1. ThTe4 (I422): hybrid DFT (HSE06) computed least direct gap 1.15 eV, computed band gap with spin-orbit coupling 0.24 eV
2. VAl38N39 (P31m), species: N2: DFT (r2SCAN) mean energy to give off all its N2 6.43 eV per molecule, mass that it can give off as N2 33.7 %
3. Zr2GeSeS4 (R3m): hybrid DFT (HSE06) computed least direct gap 1.57 eV, computed band gap with spin-orbit coupling 0.99 eV, density 3.54 g/cm³, energy above competing phases 21 meV/atom
4. Hg6Zr13N8 (P-3m1): DFT (r2SCAN) mean linear thermal expansion at 300 K in the full quasi-harmonic approximation by r2SCAN 9.2 10⁻⁶/K, share of the positive part of the expansion at 300 K that modes with a negative Grüneisen parameter cancel, by r2SCAN 0.00 %
5. AlFe2W8 (Cmmm): DFT (r2SCAN) volume 15.2 Å³ per atom
6. Al2CoSr (Cmcm): DFT (r2SCAN) density 3.98 g/cm³, energy above competing phases 162 meV/atom, cohesive energy 3.66 eV/atom, states at Fermi level 0.49 per eV per atom
7. Bi5Nb3O16 (P2), (111) surface: DFT (r2SCAN) (remark: may be polar) surface energy 0.94 J/m²
8. silicon dioxide (Ia-3d): DFT (r2SCAN) energy of formation -3.00 eV per atom [experimental value: SiO2 (α-quartz): formation enthalpy -910.7 kJ/mol (298 K, assessed for consistency with phase equilibria)]
9. ReBi3BaNa2O13(0001) surface (P-3): HSE06, as a correction to r²SCAN+rVV10 ionisation energy by HSE06 10.30 eV, electron affinity by HSE06 at the most stable face 7.64 eV
10. NbNCl2 (C2/m): hybrid DFT (HSE06) computed least direct gap 2.89 eV, computed band gap with spin-orbit coupling 2.70 eV
11. CuAg2PO4 (P1), spin-unpolarized: DFT (r2SCAN) density 6.08 g/cm³, cohesive energy 4.29 eV/atom
12. half-Heusler IrTaGe, H in an interstitial position: DFT (r2SCAN) (remark: may include the filling of a band) binding energy of one added H atom -1.63 eV
13. NaSr7Al4Nb4O24 (P-43m): DFT (r2SCAN) energy of formation -3.17 eV per atom
14. Mg15CdO16 (Cmmm): hybrid DFT (HSE06) computed band gap with spin-orbit coupling 5.50 eV, density 3.99 g/cm³, energy above competing phases 23 meV/atom
15. SbAs2I9 (P3), Ge-for-As substitution: r²SCAN+rVV10, against HSE06's band edges defect's acceptor level, above the valence-band top 0.66 eV, defect's deepest level, from the nearer band edge 0.66 eV, peak energy of the acceptor's emission 1.47 eV, defect's classical barrier to capture 1.60 eV
16. Zn16PdY2 (R3m): DFT (r2SCAN) density 7.49 g/cm³, energy above competing phases -2 meV/atom, cohesive energy 2.21 eV/atom, states at Fermi level 0.33 per eV per atom